Computed values

Compound & Space group & System & Functional & Remark & Result \\
\hline
La$_{2}$PTe (11-20) & R3m, no. 160 & 4.2 Å film & r2SCAN & - & surface energy σ 0.87 J m⁻² \\
Sc2Pt8As & P4/mmm & neutral Sc vacancy, 33-atom cell, from the pure elements & PBEsol & - & energy of formation 5.86 eV \\
TaPt$_{8}$ (001) & I4/mmm, no. 139 & 7.8 Å film & PBEsol & - & computed band gap 0.00 eV \\
K$_{2}$MgH$_{4}$Cr$_{2}$O$_{10}$ & P-1, no. 2 & Br substitutional on O (BrO) (site 3 of 5), 1 in 20 & r2SCAN & - & computed maximum gap around the Fermi energy 2.075 eV; computed E$_{LUMO}$ − E$_{HOMO}$ 0.622 eV \\
KAsSe$_{2}$ & Cc, no. 9 & Cl substitutional on Se (ClSe) (site 2 of 4), 1 in 16 & PET-OMat-S (machine-learned potential) & - & substitutional energy -0.44 eV \\
RbAmO$_{2}$F$_{2}$ (11-20) & R-3m, no. 166 & 8.5 Å film & PBEsol & - & highest spin moment of any atom 3.419 μ_B \\
Sc$_{2}$Zr$_{3}$N$_{4}$ & P-3m1, no. 164 & - & LDA & doubtful & electronic density of states near the Fermi level (within about 0.2 eV) 0.393 states/eV per atom \\
Sc$_{4}$ZrCu & P4/mmm, no. 123 & neutral Sc vacancy (VSc) (12-fold site), 24-atom cell, from the pure elements & LDA & doubtful: it includes the strain energy of another functional's geometry & energy of formation 2.29 eV \\
LaYO$_{4}$ & Cm, no. 8 & - & HSE06 & - & cell volume per atom 14.1 Å³ per atom \\
PbSe$_{2}$ (100) & I4/mcm, no. 140 & 6.4 Å film & HSE06 & - & E$_{vac}$ − E$_{VBM}$ 5.22 eV \\
TaNbN & P-3m1, no. 164 & - & HSEsol & - & electronic density of states near the Fermi level (within about 0.4 eV) 0.358 states/eV per atom \\
CaIrGa3 & I4mm & - & PBEsol & - & bulk modulus 81 GPa \\
AlB2-type YB$_{2}$ & - & Ta substitutional on Y (TaY), 1 in 8 & rev-vdW-DF2 & doubtful: it includes the strain energy of another functional's geometry & substitutional energy -0.62 eV \\
PdAuSn4 & P4/mmm & Cd substituting for Sn, 25% Cd & HISS+SOC & - & electronic density of states near the Fermi level (within about 0.4 eV) 0.292 states/eV per atom \\
HfTa4C2N2 & C2/m & - & PET-OMAD-S (machine-learned potential) & - & v$_{t}$ (polycrystal) 3.007 km/s; elastic Debye temperature θ$_{D}$ 437.0 K \\
Re2SSe3 & P-1, No. 2 & - & MS0 & - & computed band gap 1.31 eV \\
K2CdSbH & P21/m & (010) surface, 7.2 Å film & BLYP+D3 & - & E$_{vac}$ − E$_{VBM}$ 2.65 eV \\
CoCuInBi (010) & Pmc2$_{1}$, no. 26 & 16.4 Å film & r2SCAN & doubtful: it includes the strain energy of another functional's geometry & surface energy σ 0.40 J m⁻² \\
TiMo$_{2}$S$_{6}$ & Cm, no. 8 & Bi substitutional on Mo (BiMo) (site 2 of 2), 1 in 6 & HSE06+D3(BJ) & - & electronic density of states near the Fermi level (within about 0.4 eV) 0.180 states/eV per atom \\
Cs2CdF4 & I4/mmm & - & PET-OMat-S+D3(BJ) (machine-learned potential) & - & cell volume per atom 21.7 Å³ per atom \\
MnNi$_{2}$Ga$_{3}$ (110) & P4/mmm, no. 123 & 3.9 Å film & r2SCAN & - & average nearest-neighbor distance 2.482 Å; slab thickness between the outermost nuclei 2.573 Å; minimum atomic pair distance r$_{min}$ 2.415 Å \\
Cs$_{2}$VF$_{4}$ (100) & I4/mmm, no. 139 & 10.6 Å film & PBEsol & not the ground state & WF 1.33 eV \\
Pd$_{3}$Cu$_{2}$Sb & P2/m, no. 10 & - & PET-OMAD-S (machine-learned potential) & - & cell volume per atom 14.5 Å³ per atom \\
Ti3MoAl2 & P-3m1 & - & PBEsol & - & electronic density of states near the Fermi level (within about 0.2 eV) 0.448 states/eV per atom \\